DFT results

1. Bi3InS6 (R3m), +1.5% biaxial strain in the (0001) plane: HSE06+D3(BJ) computed band gap 1.17 eV